Computed values

PET-OMAD-S (machine-learned potential) predicts that TaNb5C2N4 [C2/m] has an incompressibility of 294 GPa.
PET-OMAD-S (machine-learned potential) gives InAuCa₆ [C2/m] an incompressibility of 24 GPa.